{"formula": "GeAsSe", "sg": "Pnna", "case": "interstitial Pd", "xc": "HSE06", "remark": "a lower state may be missing; this method missed its lab check on levels", "ZPL of the conduction-band-to-defect transition (initial charge state +1) [eV]": 1.47, "lattice reorganization energy λ (e⁻ capture, initial q = +1) [eV]": 0.33, "⟨ħω⟩ (e⁻ capture, initial q = +1) [meV]": 12, "classical energy barrier to non-radiative electron capture by the defect in charge state +1 [eV]": 1.00, "luminescence band maximum for radiative capture of an electron by the defect with charge +1 [eV]": 1.14, "full width at half maximum of the emission band at 300 K for electron capture at charge +1 [eV]": 0.31}